Cs4HfZrI8Br4 (C2/m); DFT-PBEsol; ΔH_mix relative to Cs4HfZrI12 (R-3m) and Cs4HfZrBr12 (R-3m) 4.323 meV/atom